Calculated properties

Calculations on a neutral Si atom on C's site in C(001)-(2×1):H (1.01 nm² surface cell) with r²SCAN+rVV10 yield a ⟨d(Si–host)⟩, layer 9 of 1.72 Å.

Calculations on a neutral Si atom on As's site in c(4×4)β reconstruction of clean GaAs(001) (1.28 nm² surface cell) with r²SCAN+rVV10 yield an avg. Si-host bond length (top atomic layer) of 2.41 Å, a mean length of the Si atom's bonds to the host (in the second atomic layer (a fourfold site next to two anions)) of 2.42 Å, a mean length of the Si atom's bonds to the host (in the second atomic layer (a threefold site next to one anion)) of 2.39 Å, a mean length of the Si atom's bonds to the host in the fourth atomic layer of 2.39 Å, a d$_{avg}$ of the Si–host bonds with Si in atomic layer 6 of 2.38 Å and a mean length of the Si atom's bonds to the host (in the eighth atomic layer) of 2.38 Å.

Calculations on a neutral Si atom on Sb's site in clean GaSb (110) facet (1.58 nm² surface cell) with r²SCAN+rVV10 yield an avg. Si-host bond length (top atomic layer) of 2.40 Å, a mean Si–host bond distance with Si in the 2nd atomic layer of 2.41 Å, an average bond length between Si in the third atomic layer and its host neighbors of 2.42 Å, a mean length of the Si atom's bonds to the host in the fourth atomic layer of 2.42 Å and a d$_{avg}$ of the Si–host bonds with Si in atomic layer 6 of 2.42 Å.